Calculated properties

Calculations on NiCoSi4 (space group No. 166) (at 16 GPa) with PBEsol yield a calculated band gap of 0.00 eV.

Calculations on CeFeIrP2 (space group No. 119) with PET-OMat-S (machine-learned potential) yield a shear modulus (VRH average) of 57.81 GPa, a Hill Young's modulus EH of 145.1 GPa, a C11 of 260.8 GPa, a C12 of 109.8 GPa, a C13 of 84.33 GPa and a C33 of 71.29 GPa.

Calculations on La2FeMnO6 (space group Fm-3m) with HSE06 yield a net magnetic moment μ of 0.70 Bohr magnetons per atom.

Calculations on Sc5AlN6 (space group C2/m) with PET-OMat-S (machine-learned potential) yield a shear modulus (VRH average) of 144.4 GPa, a Hill Young's modulus EH of 348.6 GPa, a Poisson's ratio from the Hill-averaged bulk and shear moduli of 0.207, a longitudinal sound velocity vl (polycrystalline) of 9.647 km/s, a transverse wave speed cT in a polycrystalline solid of 5.863 km/s and a θD from elastic constants of 865.5 K.

With MACE-MPA-0 (machine-learned potential), we obtain for platinum silicide (space group No. 225) a shear modulus (VRH average) of 29.73 GPa, a Hill Young's modulus EH of 82.96 GPa and a total-energy difference E − E_Pnma of 365.6 meV atom⁻¹.

Calculations on Li5GeP3 (space group No. 15) with LDA yield a calculated band gap of 0.00 eV.

With PBEsol, we obtain for ordered Ge0.25Si0.75 (space group No. 11) a calculated band gap of 0.18 eV.

Calculations on FeCoB (space group No. 8) with PBE yield a net magnetic moment μ of 1.01 Bohr magnetons per atom.

With PBE, we obtain for Er3Cr7BC (space group P63/mmc) an E_form of 0.13 eV/atom.

With LDA, we obtain for HfSiO4 (space group F-43m) (+2% biaxial strain in the (111) plane) an electron band mass of 0.65 m0.

With PBE, we obtain for Sr2PtO2S2 (space group No. 44) a cell parameter a of 4.127 angstrom, a b-axis lattice constant of 4.600 angstrom, a c-axis lattice parameter of 14.16 angstrom, a ρ_calc of 5.763 g cm⁻³, an average nearest-neighbor distance of 2.283 angstrom and a shortest center-to-vertex distance in the O coordination polyhedron of 2.045 angstrom.

Calculations on CsLiNb2Se6 (space group No. 155) with PET-MAD-S 1.6 (machine-learned potential) yield an E_form of -0.85 eV/atom.

With PBE, we obtain for cubic zinc indium sulfide (space group No. 227) an electron band mass of 0.13 m0.

Calculations on zincochromite (zinc chromite) (-1.2% biaxial strain in the (001) plane) with PBEsol (remark: not the ground state) yield a calculated band gap of 0.69 eV.

With PBEsol, we obtain for ordered Zr0.75Ti0.25O2 (space group No. 121) (-2% biaxial strain in the (110) plane) (remark: doubtful) an electron band mass of 2.67 m0.

Calculations on CoNiSi2 (space group Pmn21) (+2% biaxial strain in the (001) plane) with PBEsol (remark: doubtful) yield a longest Co bond length in the first coordination shell of 2.734 angstrom.

Calculations on pyrargyrite (silver thioantimonite) (+1.2% biaxial strain in the (0001) plane) with LDA yield a calculated band gap of 0.26 eV. In the lab, unstrained Ag3SbS3 (R3c) shows a band gap of 1.77 eV (single crystal, thermal gap from intrinsic conductivity, conductivity vs temperature).

Calculations on HfCoGe2Si2 (space group No. 160) (-1% biaxial strain in the (11-20) plane) with PET-MAD-S 1.6 (machine-learned potential) yield an E_strain of 2.748 meV atom⁻¹ and a mean in-plane normal stress in the tension-positive convention of -2.665 GPa.

Calculations on Ta4VC5 (space group No. 139) (+2% uniaxial strain along [100]) with PET-OMAD-S (machine-learned potential) yield an E_strain of 4.652 meV atom⁻¹ and a σ (uniaxial, tension positive) of 7.179 GPa.

Calculations on Zn3Au3GaSb (space group No. 160) with PBE yield a ρ_calc of 10.74 g cm⁻³, an average nearest-neighbor distance of 2.678 angstrom, a cell parameter a of 4.319 angstrom, a c-axis lattice parameter of 28.09 angstrom and an average distance from the Zn site to its first coordination shell of 2.990 angstrom.

With rigid-ion Morse (force field), we obtain for ZrTi3O8 (space group P-4m2) (-1.2% biaxial strain in the (001) plane) a cell volume per atom of 12.1 Å³/atom.

Calculations on an atomically thin sheet of gallium(II) sulfide (+2.4% biaxial strain in its plane) with PET-OMat-S (machine-learned potential) (remark: without LO-TO splitting) yield a highest-frequency Γ mode without LO–TO splitting of 329 cm-1.

Calculations on TaGe (space group No. 216) with r2SCAN yield an average DOS within approximately ±0.2 eV of the Fermi level of 0.700 states/eV per atom and an average electron speed at the Fermi level of 4.257 10⁵ m/s.

With r2SCAN, we obtain for ZrTaC2 (space group No. 123) a softest optical mode frequency at q = 0 (negative if unstable) of 190.5 cm-1.